Computed values

With r2SCAN, we obtain for the (102) surface of Sr2PaN3 (Fddd) a surface energy of 0.90 J m-2.
With r2SCAN, we obtain for the (113) surface of Na2Pd9Hg (P4/mmm) a surface energy of 0.99 J m-2.
With r2SCAN, we obtain for the (10-11) surface plane of Na<sub>3</sub>NiAg<sub>2</sub>Sn<sub>3</sub> (P-62m, no. 189) (treated as non-magnetic) a surface energy of 0.56 J m-2.
Calculations on the (010) surface plane of Zn<sub>18</sub>Ga<sub>3</sub>Al<sub>20</sub>As<sub>19</sub>S<sub>20</sub> (Cm, no. 8) with r2SCAN yield a surface energy of 0.63 J m-2.
Calculations on the (010) surface of MgAl2SnN4 (Pc) with r2SCAN yield a surface energy of 1.74 J m-2.
With r2SCAN, we obtain for the (110) surface of PaIrSi (F-43m) (remark: perhaps lowered by a distortion) a surface energy of 1.35 J m-2.
With r²SCAN+rVV10, we obtain for the (121) surface plane of HgZnSi<sub>2</sub>As<sub>4</sub> (I-4, no. 82) (remark: may be polar) a surface energy of 0.84 J m-2.
With r²SCAN+rVV10, we obtain for the (110) surface plane of CsDyTe<sub>4</sub> (P4/nbm, no. 125) a surface energy of 0.44 J m-2.
With r2SCAN, we obtain for the (111) surface of ZnUO4 (P21/c) a surface energy of 0.83 J m-2.
With r2SCAN, we obtain for the (10-10) surface plane of Be<sub>3</sub>Nb<sub>2</sub>N<sub>4</sub> (P6<sub>3</sub>/mmc, no. 194) a surface energy of 2.13 J m-2.
Calculations on the (100) surface plane of LiCuI<sub>2</sub> (I-42d, no. 122) with r²SCAN+rVV10 yield a surface energy of 0.24 J m-2.
With r2SCAN, we obtain for the (302) surface plane of LiBa<sub>3</sub>Cu<sub>2</sub>Se<sub>3</sub>F<sub>3</sub> (Pmmn, no. 59) a surface energy of 0.45 J m-2.
With r2SCAN, we obtain for the (102) surface plane of Os<sub>2</sub>GeSi (P2<sub>1</sub>, no. 4) a surface energy of 2.09 J m-2.
With r2SCAN, we obtain for the (100) surface plane of Ta<sub>2</sub>VN<sub>5</sub> (Cmcm, no. 63) a surface energy of 1.13 J m-2.
With r2SCAN, we obtain for the (0001) surface plane of NaY<sub>2</sub>Al<sub>7</sub>C<sub>7</sub> (P-6m2, no. 187) (remark: may be polar) a surface energy of 1.04 J m-2.
With r2SCAN, we obtain for the (211) surface of Gd2Zr2O7 (Fd-3m) a surface energy of 1.70 J m-2.
With PBEsol, we obtain for the (10-12) surface of AlB2-type MgB2 (P6/mmm) a surface energy of 2.15 J m-2.
With r²SCAN+U+rVV10, we obtain for the (101) surface plane of Mn<sub>2</sub>Ti<sub>2</sub>F<sub>15</sub> (P2<sub>1</sub>, no. 4) a surface energy of 0.18 J m-2.
Calculations on a tetragonal SmPt3Ge(100) slab (No. 129) with r2SCAN yield a surface energy of 1.33 J m-2.
Calculations on the (10-12) surface of WNi2P4 (P-6m2) (no spin) with r2SCAN yield a surface energy of 1.17 J m-2.
With r2SCAN, we obtain for the (011) surface plane of Mn<sub>2</sub>Fe<sub>7</sub>Si<sub>3</sub> (P-1, no. 2) a surface energy of 2.01 J m-2.
Calculations on the (02-21) surface of Ti6N7 (R-3) with r2SCAN yield a surface energy of 1.52 J m-2.
Calculations on the (001) surface of Ta2Co2GeSi (I-42d) (no spin) with r2SCAN yield a surface energy of 3.02 J m-2.
With r2SCAN, we obtain for the (10-14) surface plane of Zn<sub>2</sub>AuAlSe<sub>4</sub> (R-3m, no. 166) a surface energy of 0.38 J m-2.
Calculations on the (001) surface plane of Zr<sub>7</sub>Nb<sub>6</sub>N<sub>15</sub> (C2/m, no. 12) with r2SCAN yield a surface energy of 1.44 J m-2.
With r2SCAN, we obtain for the (041) surface of Sc2Pt5Al (Pbam) a surface energy of 1.42 J m-2.
Calculations on the (110) surface plane of CuV<sub>2</sub>O<sub>6</sub> (copper(II) metavanadate) (Pbcn, no. 60) with r²SCAN+U+rVV10 yield a surface energy of 0.94 J m-2.
Calculations on the (20-21) surface plane of Hf<sub>2</sub>AlN MAX phase with r²SCAN+rVV10 yield a surface energy of 2.12 J m-2.
Calculations on the (001) surface plane of VO(AsO<sub>4</sub>) (vanadyl arsenate) (P4/n, no. 85) with r2SCAN yield a surface energy of 0.08 J m-2.
With r2SCAN, we obtain for the (103) surface of LaTi3NbN5 (Pmm2) a surface energy of 1.42 J m-2.
With r2SCAN, we obtain for the (21-31) surface plane of NaBa<sub>3</sub>CaB<sub>3</sub>N<sub>6</sub> (R-3m, no. 166) (remark: may be polar) a surface energy of 1.10 J m-2.
With r2SCAN, we obtain for the (001) surface plane of Ni<sub>3</sub>Ta<sub>7</sub>O<sub>20</sub> (P-1, no. 2) a surface energy of 1.23 J m-2.